First-principles data

1. amorphous oxide with a metal composition of In:Ga:Zn = 1:4:1, O atom (of a hydroxyl; neighbours Zn at 2.01 Å (which has 4 O), Ga at 2.01 Å (5 O); H at 0.966 Å; 0.97 Å from the defect) at interstitial H (charge +1; as a hydroxyl; nearest metals Ga at 2.4 Å, Ga at 2.4 Å, Zn at 2.4 Å, Ga at 2.8 Å and Zn at 3.1 Å), convolved with a 1 eV broadening function, energies calibrated on the observed peak of ZnO: LAK with a full core hole on r2SCAN geometries (remark: such values missed their lab check; a learned potential made the glass) O K-edge absorption onset at a cross section of 0.25 Mb 533.51 eV, spectral centroid E_c of the oxygen K-edge absorption in the range 528 to 548 eV 539.49 eV, O K-edge XANES peak energy (peak 1 of 3) 535.6 eV, absorption peak position E_peak at the O K edge (peak 2 of 3) 539.0 eV, O K-edge photoabsorption peak location (no. 3 of 3) 543.1 eV